Calculated properties

hexagonal lanthanum oxide in P-3m1, defect pair of a silicon dopant on a lanthanum site and an yttrium dopant on a lanthanum site (SiLa–YLa), charge 0, spin 1/2, about Cs symmetry, nucleus: La with 7 O at 2.39 to 2.88 Å, 3.69 Å from the atom with the most spin, mean of 2 alike by DFT-HSE06 (remark: this charge is never the stable one; the isotropic part lacks core polarization) => isotropic HFCC for lanthanum-139 27.4 MHz, b(¹³⁹La) (A∥ = a_iso + 2b) 9.63 MHz